DFT (r2SCAN) predicts that Ga$_{3}$NiSr$_{2}$Ge$_{4}$ in P-4m2 has a spectral position of the reflectivity minimum of 440 nm and a reflectance at the dip minimum of 47 %.

r2SCAN+rVV10 predicts that MgAg$_{2}$Rb$_{3}$Br$_{9}$ in P-3m1 has a spectral position of the reflectivity minimum of 480 nm and a reflectance at the dip minimum of 1 %.

DFT (r2SCAN) gives InZrTe in P4/nmm a spectral position of the reflectivity minimum of 650 nm and a reflectance at the dip minimum of 37 %.

DFT (r2SCAN) predicts that GaZnLa in P6$_{3}$/mmc has a spectral position of the reflectivity minimum of 510 nm and a reflectance at the dip minimum of 46 %.

DFT (r2SCAN) gives Cu$_{5}$PdBaP$_{2}$ in P4/mmm a spectral position of the reflectivity minimum of 410 nm and a reflectance at the dip minimum of 37 %.

DFT (r2SCAN) gives AuBa in Fm-3m a spectral position of the reflectivity minimum of 420 nm and a reflectance at the dip minimum of 0.0 %.

DFT (r2SCAN) gives Ru$_{4}$TaZr$_{3}$ in R-3m a spectral position of the reflectivity minimum of 580 nm and a reflectance at the dip minimum of 50 %.

r2SCAN+U predicts that NbTiO$_{4}$ in Cmmm has a spectral position of the reflectivity minimum of 560 nm and a reflectance at the dip minimum of 9 %.

r2SCAN+rVV10 gives SiTeSe in C2/m a spectral position of the reflectivity minimum of 470 nm and a reflectance at the dip minimum of 19 %.

DFT (r2SCAN) predicts that Ba3SrZn8 in P3m1 has a spectral position of the reflectivity minimum of 450 nm and a reflectance at the dip minimum of 57 %.

DFT (r2SCAN) predicts that ScPd$_{6}$O$_{8}$ in Fm-3m has a spectral position of the reflectivity minimum of 460 nm and a reflectance at the dip minimum of 29 %.

DFT (r2SCAN) predicts that Pd$_{2}$CaP$_{2}$ in P4/nmm has a spectral position of the reflectivity minimum of 400 nm and a reflectance at the dip minimum of 26 %.